compound	symmetry	case	functional	distance from the Cr atom to its nearest neighbour, P (charge +1) [Å]	displacement of the Cr atom from the lattice site (charge +1) [Å]	distance from the Cr atom to its nearest neighbour, P (charge 0) [Å]	displacement of the Cr atom from the lattice site (charge 0) [Å]	distance from the Cr atom to its nearest neighbour, P (charge -1) [Å]	displacement of the Cr atom from the lattice site (charge -1) [Å]
cubic ordered Ga0.25Al0.75P	P-43m	Cr replacing Al (Cr(Al)), an ordered alloy	DD-RSH-CAM	2.37	0.02	2.40	0.11	2.45	0.01